| Crystal | Case | Functional | Remark | Enthalpy minus the summed enthalpies of the isolated reactants, all at 298 K [kJ/mol] |
|---|---|---|---|---|
| post-reactive complex for BCl3 + AlI3 → BCl2I + AlClI2 (ligand exchange, gas phase) | S = 0 | r²SCAN-D4//ωB97X-D3(BJ) | not checked against measurements | -13.4 |
| product complex for the gas-phase silylation reaction Nb(CH3O)5 + SiH4 → Nb(CH3O)4(SiH3) + CH3OH | S = 0 | PBE0-D3(BJ)//ωB97X-D3(BJ) | not checked against measurements | 61.4 |
| the reactant complex of the gas-phase ligand exchange RhCl3 + AlI3 → RhCl2I + AlClI2 | singlet | PBE0-D3(BJ)//ωB97X-D3(BJ) | not checked against measurements; a ground state's spin is unsure | -45.9 |
| reactant complex of the gas-phase reaction HfCpCl3 + cyclo[NHSiH2NHSiH2] → Hf(NHSiH2NHSiH2(cyclo[CHCHCHCHCH]))Cl3 | singlet; second reactant: a molecular model of a silazane ring of two Si; surface modeled: silicon nitride | PW6B95-D3(BJ)//ωB97X-D3(BJ) | not checked against measurements; a structure keeps a stray imaginary mode | -65.2 |
| gas-phase complex formed between Zn(C2H5)2 and HN(CH3)2 before protolysis releases C2H6 and leaves Zn(N(CH3)2)(C2H5) | S = 0 | PBE0-D3(BJ)//ωB97X-D3(BJ) | not checked against measurements | -45.2 |
| the reactant complex of the gas-phase reaction MoH2Cp2 + SiH3NHSiH3 → MoH(N(SiH3)2)Cp2 + H2 | singlet; second reactant: a molecular model of an imide bridge; surface modeled: silicon nitride | ωB97M-V//ωB97X-D3(BJ) | not checked against measurements | -30.7 |
| product complex of the gas-phase reaction Hf(CH3)2Cp2 + Si(O)(OSiH3)3 → Hf(CH2)(CH3)Cp2 + Si(OH)(OSiH3)3 | doublet; second reactant: a molecular model of a non-bridging oxygen, which is an Si-O radical; surface modeled: silica | PW6B95-D3(BJ)//ωB97X-D3(BJ) | not checked against measurements | -138.7 |
| an intermediate of the gas-phase oxidative addition W(CO)5 + CH4 → WH(CH3)(CO)5 | singlet, with both the old and the new bonds, off the path | PW6B95-D3(BJ)//ωB97X-D3(BJ) | not checked against measurements | -38.4 |
| reactant complex of the gas-phase ligand exchange Al(CH3)2Cl + AlCl3 → Al(CH3)Cl2 + Al(CH3)Cl2 | S = 0 | r²SCAN-D4//ωB97X-D3(BJ) | not checked against measurements | -136.5 |
| the product complex of the gas-phase abstraction MoO2F2 + SiH3 → MoO2F + SiH3F | doublet | r²SCAN-D4//ωB97X-D3(BJ) | not checked against measurements | -87.2 |
| post-reactive complex for AlF3 + AlH3 → AlHF2 + AlH2F (ligand exchange, gas phase) | S = 0 | PBE0-D3(BJ)//ωB97X-D3(BJ) | not checked against measurements | -205.0 |
| post-reactive complex for TaCl5 + AlI3 → TaCl4I + AlClI2 (ligand exchange, gas phase) | S = 0 | PBE0-D3(BJ)//ωB97X-D3(BJ) | not checked against measurements | -89.3 |
| reactant complex of the gas-phase protolysis CuCl + CH3CH(CH3)OH → Cu(CH3CH(CH3)O) + HCl | S = 0 | ωB97M-V//ωB97X-D3(BJ) | not checked against measurements | -126.1 |
| reactant complex of the gas-phase ligand exchange SiH3N(CH3)2 + AlH(CH3)2 → SiH4 + Al(N(CH3)2)(CH3)2 | S = 0 | PBE0-D3(BJ)//ωB97X-D3(BJ) | not checked against measurements | -99.4 |
| intermediate in the insertion MoOCl3(g) + SiCl2(g) → MoO(SiCl3)Cl2(g) | doublet, with both the old and the new bonds | PW6B95-D3(BJ)//ωB97X-D3(BJ) | not checked against measurements | -128.5 |
| entrance-channel complex of the gas-phase IrCl3 + Si2H6 → IrHCl2 + SiH3SiH2Cl exchange reaction | triplet state | PBE0-D3(BJ)//ωB97X-D3(BJ) | not checked against measurements; strong spin-orbit coupling is left out | -138.6 |
| complexed product pair [Si(OCH3)3(CH2CH2CH2)···Si(OH)(OSiH3)3] from the reaction of Si(OCH3)3(CH2CH2CH3) with Si(O)(OSiH3)3 in the gas phase | doublet; second reactant: a molecular model of a non-bridging oxygen, which is an Si-O radical; surface modeled: silica | r²SCAN-D4//ωB97X-D3(BJ) | not checked against measurements | -140.9 |
| gas-phase adduct of TiI4 with H2O2 preceding protonolysis to Ti(OOH)I3 and HI | S = 0 | ωB97M-V//ωB97X-D3(BJ) | not checked against measurements | -31.9 |
| the product complex of the gas-phase reaction MoCl5 + SiH(NH2)3 → MoHCl4 + SiCl(NH2)3 | doublet; second reactant: a molecular model of a hydride on nitride; surface modeled: silicon nitride | PW6B95-D3(BJ)//ωB97X-D3(BJ) | not checked against measurements | -139.2 |
| the reactant complex of the gas-phase ligand exchange Ru(EtCp)(dmpd) + AlH3 → RuH(EtCp) + AlH2(dmpd) | singlet; dmpd: 2,4-dimethylpentadienyl | PBE0-D3(BJ)//ωB97X-D3(BJ) | not checked against measurements | -87.4 |
| gas-phase encounter complex of CH3C(O)OH and Si(O)(OSiH3)3 leading to CH2C(O)OH and Si(OH)(OSiH3)3 | doublet; second reactant: a molecular model of a non-bridging oxygen, which is an Si-O radical; surface modeled: silica | r²SCAN-D4//ωB97X-D3(BJ) | not checked against measurements | -69.3 |
| gas-phase adduct of BCl3 with NH3 preceding protonolysis to BCl2NH2 and HCl | S = 0 | r²SCAN-D4//ωB97X-D3(BJ) | not checked against measurements | -98.7 |
| the reactant complex of the gas-phase reaction Zr(N(CH3)2)4 + cyclo[OSiH2OSiH2] → Zr(OSiH2OSiH2N(CH3)2)(N(CH3)2)3 | singlet; second reactant: a molecular model of a siloxane ring of two Si; surface modeled: silica | PBE0-D3(BJ)//ωB97X-D3(BJ) | not checked against measurements | -79.0 |
| post-reactive complex for TiI4 + Al(CH3)3 → Ti(CH3)I3 + Al(CH3)2I (ligand exchange, gas phase) | S = 0 | ωB97M-V//ωB97X-D3(BJ) | not checked against measurements | -63.2 |
| product complex for the gas-phase silylation reaction HfF4 + SiH4 → Hf(SiH3)F3 + HF | S = 0 | PW6B95-D3(BJ)//ωB97X-D3(BJ) | not checked against measurements | 178.3 |
| reactant complex for the gas-phase reaction of Si(CH3)3(OCH3) with Si(NH2)(OSiH3)3 to give Si(CH3)3(NHSi(OSiH3)3) and CH3OH | singlet; second reactant: a molecular model of an amino group on oxide; surface modeled: silicon oxynitride | PW6B95-D3(BJ)//ωB97X-D3(BJ) | not checked against measurements | -32.7 |
| entrance-channel complex of the gas-phase AlF3 + AlH(CH3)2 → AlHF2 + Al(CH3)2F exchange reaction | S = 0 | r²SCAN-D4//ωB97X-D3(BJ) | not checked against measurements | -167.1 |
| reactant-side complex in the vapor-phase MoOF4 + Si(OH)(OSiH3)3 reaction producing Mo(OSi(OSiH3)3)(OH)F4 | singlet; second reactant: a molecular model of a lone silanol; surface modeled: silica | ωB97M-V//ωB97X-D3(BJ) | not checked against measurements | -33.7 |
| product complex for the gas-phase silylation reaction Rh(CH2CHCH2)3 + SiH2Cl2 → Rh(CH2CHCH2)2(SiHCl2) + CH3CHCH2 | S = 0 | ωB97M-V//ωB97X-D3(BJ) | not checked against measurements | -111.7 |
| product complex of the gas-phase silylation IrCp(CO)2 + SiH4 → Ir(SiH3)(CO)2 + CpH | S = 0 | ωB97M-V//ωB97X-D3(BJ) | not checked against measurements | -30.2 |
| entrance-channel complex of the gas-phase Ta(CH3)3Cl2 + AlH3 → TaH(CH3)2Cl2 + AlH2(CH3) exchange reaction | S = 0 | PW6B95-D3(BJ)//ωB97X-D3(BJ) | not checked against measurements | -89.7 |
| reactant complex of the gas-phase abstraction Cu(iPr-amd) + Cl → Cu(CH3CH(CH3)NC(CH3)NC(CH3)CH3) + HCl | doublet; iPr-amd: N,N'-diisopropylacetamidinate | ωB97M-V//ωB97X-D3(BJ) | not checked against measurements | -324.6 |